1. electron-induced heterolytic cleavage SiOCl → SiO⁺ + Cl⁻ in the gas phase: ωB97M-V//ωB97X-D3(BJ) (remark: not checked against measurements) 0 K thermochemical threshold energy 9.67 eV
2. the gas-phase dissociative ionization e⁻ + RuFCl2 → RuFCl + Cl⁺ + 2 e⁻: r²SCAN-D4//ωB97X-D3(BJ) (remark: not checked against measurements) 0 K thermochemical threshold energy 15.82 eV
3. gas-phase ion-pair formation e⁻ + RuMe4 → RuMe3⁺ + CH3⁻ + e⁻: B2GP-PLYP-D3(BJ)//ωB97X-D3(BJ) (remark: not checked against measurements) 0 K thermochemical threshold energy 10.08 eV
4. gas-phase dissociative electron attachment e⁻ + InH2(NMe2) → InH(NMe2) + H⁻: CCSD(T)//ωB97X-D3(BJ) (remark: not checked against measurements) 0 K thermochemical threshold energy 2.35 eV
5. the gas-phase dissociative ionization e⁻ + InH2(NEt2) → InH2 + NEt2⁺ (rearranged) + 2 e⁻: r²SCAN-D4//ωB97X-D3(BJ) (remark: not checked against measurements) 0 K thermochemical threshold energy 7.67 eV
6. gas-phase dissociative ionization e⁻ + SbH2(SMe) → SbH2⁺ + SMe + 2 e⁻: r²SCAN-D4//ωB97X-D3(BJ) (remark: not checked against measurements) 0 K thermochemical threshold energy 11.15 eV
7. gas-phase dissociative ionization e⁻ + HfMe(NMe2) → Hf(NMe2)⁺ + CH3 + 2 e⁻: B2GP-PLYP-D3(BJ)//ωB97X-D3(BJ) (remark: not checked against measurements; the spin-orbit correction may lower a closed shell slightly too much) 0 K thermochemical threshold energy 8.82 eV
8. the gas-phase dissociative electron attachment e⁻ + IrCp(N2) → Ir(N2) + Cp⁻: r²SCAN-D4//ωB97X-D3(BJ) (remark: not checked against measurements) 0 K thermochemical threshold energy 1.89 eV
9. dissociative electron attachment to gas-phase Ni(C2H4)(CO)3 producing Ni(C2H4)(CO)2⁻ and CO: ωB97M-V//ωB97X-D3(BJ) (remark: not checked against measurements; the double hybrid and the other functionals disagree) 0 K thermochemical threshold energy 0.38 eV
10. gas-phase CH2F⁺ formation via e⁻ + CHF2CF2CH2F → CHF2CF2 + CH2F⁺ + 2e⁻, parent molecule: 1,1,2,2,3-pentafluoropropane: PBE0-D3(BJ)//ωB97X-D3(BJ) 0 K thermochemical threshold energy 12.98 eV
11. gas-phase dissociative ionization e⁻ + Ir(iPr-amd) → Ir⁺ + iPr-amd + 2 e⁻, iPr-amd: N,N'-diisopropylacetamidinato: PBE0-D3(BJ)//ωB97X-D3(BJ) (remark: not checked against measurements; a ground state's spin is unsure) 0 K thermochemical threshold energy 11.94 eV
12. gas-phase dissociative electron attachment e⁻ + Mg(NH2)(OtBu) → Mg(OtBu) + NH2⁻: PBE0-D3(BJ)//ωB97X-D3(BJ) (remark: not checked against measurements) 0 K thermochemical threshold energy 2.79 eV
13. gas-phase dissociative electron attachment e⁻ + Hhfac → CF3C(O)CHC(CF2)OH + F⁻, parent molecule: hexafluoroacetylacetone (enol): ωB97M-V//ωB97X-D3(BJ) (remark: not checked against measurements) 0 K thermochemical threshold energy 1.48 eV
14. gas-phase dissociative ionization e⁻ + SnMe2(OH) → SnMe2 + OH⁺ + 2 e⁻: B2GP-PLYP-D3(BJ)//ωB97X-D3(BJ) (remark: not checked against measurements) 0 K thermochemical threshold energy 15.72 eV
15. gas-phase electron–In(O)H collision process yielding the InH⁺ fragment ion, a neutral O atom and 2 free electrons: PBE0-D3(BJ)//ωB97X-D3(BJ) (remark: not checked against measurements) 0 K thermochemical threshold energy 11.16 eV
16. H-loss channel forming MoHCl3⁻ in DEA to gaseous MoH2Cl3: B2GP-PLYP-D3(BJ)//ωB97X-D3(BJ) (remark: not checked against measurements) 0 K thermochemical threshold energy -0.51 eV